With DFT-HSE06, we obtain for monoclinic Br3Mo (No. 12) (constrained to the MoCl3 lattice) a net spin moment of 0.0 μ_B/atom. Calculations on monoclinic S4VZr (No. 8) with HSE06+D3(BJ) yield a net spin moment of 0.2 μ_B/atom.